DFT results

the Ir₃Ni(11-20) surface (P-6m2, #187) (thickness t = 8.1 Å) was studied in MS-B86bl, where its density of states within about 0.2 eV of the Fermi level equals 1.292 states/eV per atom.

Mg₃Cd₃Zn₂O₈ (Amm2, #38) was studied in HSE06, where its calculated widest gap near the Fermi level equals 1.998 eV and its calculated gap between filled and empty levels equals 1.998 eV.

A Sb atom occupying an As lattice site (Sb_As) in Sc₄GeAsTe₂ (P2/m, #10) (substituted fraction x = 1/4) was studied in r²SCAN+SOC, where its density of states within about 0.4 eV of the Fermi level equals 0.346 states/eV per atom.

A neutral Au interstitial in K4AgAuP2 (C2/m) (32-atom cell) was studied in r²SCAN+D3(BJ), where its calculated widest gap near the Fermi level equals 0.812 eV and its calculated gap between filled and empty levels equals 0.000 eV.

Within PBEsol, the Ba₂MgAs₂(100) surface (Cmc2₁, #36) (thickness t = 9.1 Å) is found to have an electron affinity of 2.72 eV.

Within PET-OMat-S (machine-learned potential), La₄Cu₄As₃P (Imm2, #44) is found to have a transverse speed of sound in a polycrystal of 2.891 km/s and an elastic Debye temperature of 344.3 K.

Within r2SCAN, a Ba atom occupying a Sr lattice site (Ba_Sr) (site 1 of 2) in LiSr₃Ru₂O₉ (P-3, #147) (substituted fraction x = 1/9) is found to have a lattice constant a of 5.541 Å, a lattice constant c of 6.782 Å and a change in volume per atom of 0.967 %.

Within r2SCAN, Y2CoIr2Rh (C2/m) is found to have a formation energy of -0.67 eV per atom.

Ga4GeSb2Te (I-42m) was studied in HISS, where its calculated band gap equals 1.09 eV.

Within r²SCAN+rVV10, hexagonal VB₂ is found to have a density of states within about 0.4 eV of the Fermi level of 0.369 states/eV per atom.

Ca₂Au₁₀AlGa (P-4m2, #115) was studied in SCAN+rVV10, where its density of states within about 0.4 eV of the Fermi level equals 0.324 states/eV per atom.

Within r²SCAN+SOC, the Ti₂Ta₂NbRu₅(101) surface (P4/mmm, #123) (thickness t = 12.0 Å) is found to have a surface energy of 2.92 J/m².

Within SevenNet-l3i5+D3(BJ) (machine-learned potential), BaSnO3 (R-3) is found to have a formation energy of -2.23 eV per atom.

A neutral As vacancy (next to 2 B and 2 Ga) in Ga3BN2As2 (Cm) (32-atom cell) was studied in r²SCAN+D3(BJ), where its density of states within about 0.4 eV of the Fermi level equals 0.120 states/eV per atom.

Within r2SCAN, S substituting for C in Nb2AlC MAX phase (P63/mmc) (1 in 8) is found to have a density of states within about 0.4 eV of the Fermi level of 0.384 states/eV per atom.

Within r2SCAN, a Cd atom occupying an Au lattice site (Cd_Au) in Rh₃AuZn₄ (Pmmm, #47) (substituted fraction x = 1/4) is found to have a lattice constant a of 3.119 Å, a lattice constant b of 4.211 Å, a lattice constant c of 8.433 Å, a mean distance from the doped site to its 14 nearest neighbours of 2.821 Å and a change in volume per atom of 0.569 %.

A neutral S-on-Ge antisite defect (S_Ge) (site 3 of 5) in SnGe₅SSe₅ (Pm, #6) (supercell of 24 atoms) was studied in LDA, where its calculated gap between filled and empty levels equals 0.000 eV.

The (110) surface of RuPdAs (F-43m) (6.1 Å film) was studied in HSE06, where its density of states within about 0.2 eV of the Fermi level equals 0.350 states/eV per atom.

Zn₂Hg₃SeTe₄ (C2, #5) was studied in vdW-DF-cx (remark: doubtful: it includes the strain energy of another functional's geometry), where its energy of mixing from Zn5SeTe4 and Hg5SeTe4 in the I-4 structure equals -7.018 meV/atom.

Within PBEsol, the Ag₂GeTe₃(010) surface (Cc, #9) (thickness t = 20.0 Å) is found to have a surface energy of 0.31 J/m².

Within PBEsol, the TiNbSi(10-10) surface (P-62m, #189) (thickness t = 17.6 Å) is found to have a surface energy of 2.69 J/m².

Mg₃Pd₅AuZn₃ (Imm2, #44) was studied in r2SCAN (remark: doubtful: the cell and its end members may not have kept one structure), where its energy of mixing from MgPd2Zn and MgAu2Zn in the I4/mmm structure equals 4.188 meV/atom.

Within r2SCAN, Rh₆Al₂B (Fm-3m, #225) is found to have a formation energy of -0.56 eV per atom.

CaPd₃Bi (Imma, #74) was studied in HSE06, where its density of states within about 0.4 eV of the Fermi level equals 0.301 states/eV per atom.

Within PBEsol, Ba₄CrCuF₁₂ (C2/m, #12) is found to have a net magnetic moment of 0.17 μB per atom.

A neutral Rh self-interstitial (Rhᵢ) in La₂Rh₄AuAs₃ (P-4m2, #115) (supercell of 30 atoms) was studied in HISS (remark: doubtful: the average over energy may be far from the value at the Fermi level itself, and can even change the other way), where its density of states within about 0.4 eV of the Fermi level equals 0.335 states/eV per atom.

Within r2SCAN, Rh₄Co₅ (I4/mmm, #139) is found to have a lattice constant a of 7.793 Å and a lattice constant c of 3.703 Å.

The (110) surface of NbRhAu (I4mm) (9.5 Å film) was studied in r²SCAN+SOC, where its surface energy equals 1.63 J/m².

Within BLYP, a (11-20) slab of SrPdSb (roughly 9 angstroms thick, using the ordered phase's crystallographic axes, outermost antimony atoms replaced by bismuth) is found to have a work function of 3.24 eV.

Within r2SCAN, a neutral vacancy on the Ru sublattice (V_Ru) (site 3 of 3) in TaRu₃ (C2/m, #12) (supercell of 32 atoms) is found to have a density of states within about 0.4 eV of the Fermi level of 1.022 states/eV per atom.

Within rev-vdW-DF2, the KSrSb(11-20) surface (P6₃/mmc, #194) (thickness t = 11.5 Å) (remark: doubtful: it includes the strain energy of another functional's geometry) is found to have a surface energy of 0.56 J/m².

Within HSE06, AgAlO₂ (P6₃/mmc, #194) is found to have a calculated widest gap near the Fermi level of 2.885 eV and a calculated gap between filled and empty levels of 2.885 eV. In experiments on AgAlO2 (orthorhombic β, Pna21), the band gap is 2.95 eV.